First-principles data

[SevenNet-l3i5 (machine-learned potential)] Sc8AlIn3Se4 (R-3m, no. 166) (remark: doubtful: the cell and its end members may not have kept one structure): mixing enthalpy with respect to R-3m Sc2InSe and R-3m Sc2AlSe = -0.952 meV/atom